Calculated properties

* Cd3PFI2 (Pm): PBEsol density 4.801 g/cm^3, average nearest-neighbor distance ⟨dNN⟩ 2.505 Å, lattice constant a 6.682 Å, b-axis lattice constant 4.254 Å, c lattice constant 7.945 Å, lattice angle β of the conventional cell 101.0 °
* intermetallic Pd3Zn (Pm-3m), -0.75% equibiaxial strain in (001): r²SCAN density 11.03 g/cm^3, average nearest-neighbor distance ⟨dNN⟩ 2.717 Å, shortest Zn nearest-neighbour distance 2.717 Å, maximum first-shell bond length around zinc 2.745 Å, strain perpendicular to the (001) plane 1.247 %